{"formula": "GaAlAs2", "sg": "#156", "xc": "r²SCAN+rVV10", "min ω_opt(Γ) [cm-1]": 44, "maximum zone-center phonon frequency with LO-TO splitting [cm-1]": 397}
{"formula": "Ta4VC5", "sg": "#87", "xc": "r2SCAN", "density ρ [g cm⁻³]": 12.81, "D(EF) [per eV per atom]": 0.34}
{"formula": "SrLaTl2As3", "sg": "P21/m", "xc": "r²SCAN+rVV10", "enthalpy of formation [eV per atom]": -0.87}
{"formula": "Li2ZnSi", "sg": "#216", "xc": "r2SCAN", "density ρ [g cm⁻³]": 3.28, "cohesive energy of the solid [eV per atom]": 2.61}
{"formula": "AgZnAlO3", "sg": "#160", "case": "wavelength: 1064", "xc": "at 1064 nm, r²SCAN carried to HSE06's gap by Miller's rule", "maximum phase-matched d_eff at 1064 nm [pm/V]": 0.00, "d_eff²/n³ for phase-matched SHG at 1064 nm [pm²/V²]": 0.00, "orientationally averaged second-order non-linear coefficient d for a 1064 nm pump [pm/V]": 3.80, "largest second-harmonic d coefficient for all-parallel polarisations at a fundamental wavelength of 1064 nm [pm/V]": 5.71}
{"formula": "Cd3ZnGe4O12", "sg": "#148", "xc": "r2SCAN", "density ρ [g cm⁻³]": 6.71, "energy above the lowest-energy combination of other phases [meV/atom]": 18, "cohesive energy of the solid [eV per atom]": 4.37}
{"formula": "LiCaYN2", "sg": "#156", "xc": "GW (G₀W₀@r²SCAN)", "calculated bandgap energy [eV]": 3.02}
{"formula": "CoPtO2", "sg": "#194", "xc": "r2SCAN", "atomic volume [A^3/atom]": 10.2}